Formula; Space group; Functional; Calculated band gap [eV]
Zn2HfO4; Pbam; r²SCAN; 3.26